Calculated properties

| Formula | Space group | System | Method | Remark | Bulk modulus [GPa] | expt. |
|---|---|---|---|---|---|---|
| MoNi7 | P-6m2, #187 | - | HSE06 | - | 232 | - |
| BaNiCu2 | R-3m | - | PBEsol | - | 65 | - |
| AgGe2P3 | Imm2, #44 | - | PBEsol | - | 78 | - |
| YZn4Ga | Cmmm, #65 | - | PBEsol | - | 88 | - |
| Mg3WCu12 | P4/mmm | - | SevenNet-l3i5 (machine-learned potential) | - | 128 | - |
| Mg2Co2Si | P4/mbm, #127 | - | PBEsol | - | 120 | - |
| FeIr3Pd3 | Cm | - | PET-OMat-S (machine-learned potential) | not the ground state | 110 | - |
| V6C3O | R3, #146 | - | PET-OMAD-S (machine-learned potential) | - | 256 | - |
| RbK7O4 | Imm2, #44 | - | MACE-MPA-0 (machine-learned potential) | - | 22 | - |
| Zn2SeO | P-4m2 | - | r2SCAN | - | 96 | - |
| Ti4IrNiAl6 | Imm2, #44 | - | MACE-MPA-0 (machine-learned potential) | - | 141 | - |
| Zn2HfZrN4 | P2/m, #10 | - | HISS+SOC | - | 219 | - |
| ZrPt2Ni | I4/mmm, #139 | - | PET-OMat-S (machine-learned potential) | - | 208 | - |
| Sc5Ag4Tl | P4/mmm, #123 | - | r2SCAN | - | 85 | - |
| Ti5Ge3C | P63/mcm, #193 | - | MACE-MPA-0 (machine-learned potential) | - | 158 | - |
| MgHgS2 | C2/c, #15 | - | MACE-MPA-0+D3(BJ) (machine-learned potential) | - | 41 | - |
| Ag2SiS2Se | Imm2, #44 | - | PET-OMAD-S (machine-learned potential) | - | 61 | - |
| MgSnCSe | Aem2 | - | MACE-MPA-0 (machine-learned potential) | - | 69 | - |
| TiTa2Mo | F-43m, #216 | - | r2SCAN | - | 191 | - |
| MgScAl6 | P4/mmm, #123 | - | PET-OMat-S (machine-learned potential) | - | 85 | - |
| InAlSbAs | P3m1, #156 | - | PBEsol | - | 54 | - |
| Ag2AuIn4 | C2/m, #12 | - | PBEsol | - | 57 | - |
| Sr2CoPO6 | Fm-3m | - | PBEsol | - | 176 | - |
| TaC (tantalum carbide) | P63/mmc, #194 | starting from the NiAs-type structure | r2SCAN | - | 309 | TaC (Fm-3m): bulk modulus 330 GPa |
| La4As2SbBi | P2/m, #10 | - | PET-OMAD-S (machine-learned potential) | - | 56 | - |
| NdScAs | I4/mmm, #139 | - | SevenNet-l3i5 (machine-learned potential) | - | 69 | - |
| Rb4BeAsP | Cm, #8 | - | PBEsol | - | 16 | - |
| MoGa12 | Im-3, #204 | - | r2SCAN | doubtful | 85 | - |
| spinel magnesium cobaltite | - | - | PET-OMat-S (machine-learned potential) | - | 185 | - |
| MgAgZn2Te4 | Ama2 | on the lattice of MgAgZn2Se4 | PET-OMat-S (machine-learned potential) | - | 59 | - |
| Ir4Rh4Zn4Al3Ga | P-42m, #111 | - | PET-OMAD-S (machine-learned potential) | - | 208 | - |
| V7AlN2 | Fm-3m, #225 | - | PET-MAD-S 1.6 (machine-learned potential) | - | 208 | - |